At the HSE06 on r2SCAN geometries level, a Zn atom (bonded to 4 O; 2.87 Å from the defect) at two interstitial H from a split H2 (charge 0; as one H on metal and a hydroxyl; the metals nearest to either H are Zn at 1.6 Å, Zn at 1.7 Å, Zn at 2.5 Å, Zn at 2.5 Å and In at 2.7 Å) in amorphous In-Zn-O with In:Zn = 1:3 (remark: such values missed their lab check; a learned potential made the glass; includes a lasting rearrangement of the glass) shows a zinc-67 quadrupolar coupling C_Q of 23.3 MHz. At the HSE06 on r2SCAN geometries level, a Zn atom (bonded to 3 O; to 4 O without the defect; 1.43 Å from the defect) at an O vacancy with one H 2.6 Å away (charge -1; as H on metal; the missing O was bonded to 1 Ga and 2 Zn; the metals nearest to the vacant site are Zn at 1.4 Å, Zn at 1.5 Å, Zn at 1.8 Å, Ga at 2.5 Å and Zn at 2.9 Å) in amorphous Ga-Zn oxide (Ga:Zn = 1:5) (remark: such values missed their lab check; a learned potential made the glass; it may ionize in a larger cell; metals trap two of the electrons, and in HSE06 such forms are almost never as stable as charge +1) shows a zinc-67 quadrupolar coupling C_Q of -20.2 MHz.